Simulation summary

Rh2O3(III)-type In2O3, sheared by +1.5% between the [100] and [001] axes; r²SCAN; strain energy per atom 0.706 meV/atom; shear stress component 1.201 GPa
Hf3NbS8 (P2/m), +3% uniaxial strain along [010]; r²SCAN+D3(BJ); strain energy per atom 8.305 meV/atom; uniaxial stress σ (positive in tension) 4.097 GPa
Ru2IrCuAl4 (#47), biaxially strained by +2.25% in the (100) plane, cell otherwise fixed; SevenNet-l3i5 (machine-learned potential); strain energy per atom 16.16 meV/atom; mean biaxial stress (tension positive) 8.005 GPa
ordered Sb2Se0.5Te2.5 (#1), -0.5% equibiaxial strain in (010); DFT-LDA; strain energy per atom 0.313 meV/atom; mean biaxial stress (tension positive) -0.331 GPa
Mo2CoS4 (#12), +1.5% equibiaxial strain in (001); MACE-MPA-0 (machine-learned potential); strain energy per atom 3.698 meV/atom; mean biaxial stress (tension positive) 2.461 GPa
TiRuIrAl (#99), uniaxial strain ε = +3% along [001]; GGA-PBEsol (remark: doubtful); strain energy per atom 12.70 meV/atom
ordered SnGe1.5Si0.5N4 (#6), biaxially strained by +2% in the (001) plane, cell otherwise fixed; PET-MAD-S 1.6 (machine-learned potential); strain energy per atom 11.38 meV/atom; mean biaxial stress (tension positive) 6.665 GPa
stannite Cu2CdSnSe4 (#121), biaxially strained by +1% in the (001) plane, cell otherwise fixed; PET-MAD-S 1.6 (machine-learned potential); strain energy per atom 1.869 meV/atom; mean biaxial stress (tension positive) 1.191 GPa
hcp Mg, -1% equibiaxial strain in (0001); PET-OMAD-S (machine-learned potential); strain energy per atom 1.112 meV/atom; mean biaxial stress (tension positive) -0.814 GPa
Ba3HfTi2O9 (P4mm), -3% uniaxial strain along [001]; r²SCAN+rVV10; strain energy per atom 12.01 meV/atom; uniaxial stress σ (positive in tension) -10.06 GPa
Ti3NiSi4 (#6), -1.5% equibiaxial strain in (100); MACE-MPA-0 (machine-learned potential); strain energy per atom 4.080 meV/atom; mean biaxial stress (tension positive) -3.074 GPa
ordered CdSe0.5Te0.5 (#160), biaxially strained by +2% in the (0001) plane, cell otherwise fixed; GGA-PBE; strain energy per atom 7.076 meV/atom; mean biaxial stress (tension positive) 1.647 GPa